Computed values

Within r²SCAN, Sc₃Ti₃BTe₂ (space group P6̄2m) is found to have a ρ_calc of 5.35 g/cm^3, a decomposition energy ΔE_d (compound minus competing phases) of 49 meV atom⁻¹, an energy of cohesion of 4.85 eV/atom and a density of states at the Fermi energy of 0.07 per eV per atom. The (2-1-11) surface of Sr13Ca27Al2P28 (space group P3) was studied in r²SCAN (remark: may be polar), where its specific surface energy equals 0.71 J/m^2. Within r²SCAN, a (101̄)-oriented surface of Mg₄MnNbN₆ (space group C2) is found to have a specific surface energy of 1.05 J/m^2. Within r²SCAN, a (001)-oriented surface of platinum manganese (space group Pnma) is found to have a vacuum work function of 4.44 eV. Within r²SCAN, Mg₃Al₂P₄ (space group P4̄2m) is found to have a total magnetic moment per atom of 0.00 Bohr magnetons per atom. A (2̄12)-oriented surface of Y₆Mg₃O₂N₂Se₆F₂ (space group P1̄) was studied in r2SCAN+rVV10, where its specific surface energy equals 0.78 J/m^2. Within r2SCANh, Sr₃InN₃ (space group P6₃/m) is found to have a calculated energy gap of 1.18 eV. Within the study of adsorption in HSE06 (starting from r2SCAN's structures), the (001) surface of Mo4PdAuN2 (space group P2/m) is found to have an E_ads(H) from HSE06 of -0.24 eV. Within r²SCAN, interstitial He in Sc3SiC (space group Cmcm) (remark: in a cell of 20 atoms) is found to have a binding energy of an extra helium atom to the host lattice of -1.46 eV and a relaxation volume of one He interstitial of 2.5 Å^3. Within r2SCAN+rVV10, YThN₂ (space group R3̄m) is found to have a bulk modulus B of 175 GPa. A (100)-oriented surface of Tl₂Nb₄O₁₁ (space group C2) (against: water) was studied in HSE06, as a correction to r2SCAN+rVV10, where its IP_HSE06 equals 6.40 eV and its depth of the HSE06 conduction band minimum below the vacuum level equals 3.41 eV. The (11-21) surface of ZrFeP (space group P-62m) was studied in RPBE, where its non-dissociative N₂ adsorption energy with the RPBE functional equals -0.54 eV. Ba₂Pa₂O₇ (space group Fd3̄m) was studied in r2SCAN+rVV10, where its ρ_calc equals 7.30 g/cm^3, its decomposition energy ΔE_d (compound minus competing phases) equals 48 meV atom⁻¹ and its energy of cohesion equals 7.15 eV/atom. W₂Fe₇Ga₃ (space group Immm) was studied in r²SCAN, where its largest site-resolved magnetic moment equals 2.63 μ_B, its saturation magnetic polarisation J_s equals 0.00 T, its magnitude of the spin polarization at the Fermi level equals 0.00 % and its min(E_non-FM) − E_FM equals -134 meV per magnetic atom. Within r2SCAN+rVV10, CaYZnSbO₆ (space group Pc) is found to have a total magnetic moment per atom of 0.00 Bohr magnetons per atom. Within r²SCAN, a (100)-oriented surface of K₃PdH₃ (space group P4₂/mnm) is found to have a specific surface energy of 0.28 J/m^2.